{"compound": "CeSe6Ta3", "space_group": "P6_322, no. 182", "method": "r2SCAN", "formation energy [eV per atom]": -1.24}
{"compound": "B6O12SZn4", "space_group": "I-43m, no. 217", "method": "r2SCAN", "formation energy [eV per atom]": -2.26}
{"compound": "ordered Cs3CuSiTe3.5Se0.5", "space_group": "Cm, no. 8", "method": "r2SCAN", "formation energy [eV per atom]": -0.84}
{"compound": "BeMg3S4", "space_group": "Pmn2_1, no. 31", "method": "r2SCAN", "formation energy [eV per atom]": -1.51}
{"compound": "trirutile-type Al2O6Te", "method": "r2SCAN", "formation energy [eV per atom]": -2.38}
{"compound": "Ca2F2O2", "space_group": "P-3m1, no. 164", "method": "r2SCAN+rVV10", "formation energy [eV per atom]": -3.16}
{"compound": "ZnB3As3Se", "space_group": "R3m", "method": "r2SCAN", "formation energy [eV per atom]": 0.06}
{"compound": "RbS2Sb", "space_group": "C2/c, no. 15", "method": "r2SCAN+rVV10", "formation energy [eV per atom]": -0.86}
{"compound": "Cu2MgNb2O8", "space_group": "C2/m, no. 12", "method": "r2SCAN+U", "formation energy [eV per atom]": -2.26}
{"compound": "3R-GaSe", "experiment": "GaSe (phase not stated): formation enthalpy = -146.4 kJ/mol (298 K)", "method": "HSE06+D3", "formation energy [eV per atom]": -0.67}
{"compound": "FeMnSi4", "space_group": "Cmce, no. 64", "method": "r2SCAN", "formation energy [eV per atom]": -0.26}
{"compound": "Ag2Pb2STe2", "space_group": "R-3m, no. 166", "method": "r2SCAN+rVV10", "formation energy [eV per atom]": -0.34}
{"compound": "ordered CsSn2.5Si1.5B8N8F12", "space_group": "P1, no. 1", "method": "HSE06", "formation energy [eV per atom]": -2.10}
{"compound": "PtGeS", "space_group": "P213", "method": "r2SCAN+rVV10", "formation energy [eV per atom]": -0.67}
{"compound": "CuO4ScZn2", "space_group": "P-3m1, no. 164", "method": "r2SCAN", "formation energy [eV per atom]": -2.11}
{"compound": "CsS6Sn4Tl3", "space_group": "P2_1, no. 4", "method": "r2SCAN+rVV10", "formation energy [eV per atom]": -0.60}
{"compound": "Nb3SbTe13Ti3", "space_group": "R3m, no. 160", "method": "r2SCAN+rVV10", "formation energy [eV per atom]": -0.59}
{"compound": "Ga3P2Se", "space_group": "P-3m1, no. 164", "method": "r2SCAN+rVV10", "formation energy [eV per atom]": -0.53}
{"compound": "GaPb8Y", "space_group": "Cmmm, no. 65", "method": "r2SCAN", "formation energy [eV per atom]": -0.10}
{"compound": "AlO6Y3", "space_group": "Cmc2_1, no. 36", "method": "r2SCAN", "formation energy [eV per atom]": -3.74}
{"compound": "Lu6N4Rh", "space_group": "I4/mmm, no. 139", "method": "r2SCAN", "formation energy [eV per atom]": -1.67}
{"compound": "F5MoNTl3", "space_group": "P1, no. 1", "method": "r2SCAN+U", "formation energy [eV per atom]": -1.85}
{"compound": "AcAlLi2S4", "space_group": "P3_121, no. 152", "method": "r2SCAN", "formation energy [eV per atom]": -1.80}
{"compound": "Ge4NbTi", "space_group": "F222, no. 22", "method": "r2SCAN", "formation energy [eV per atom]": -0.35}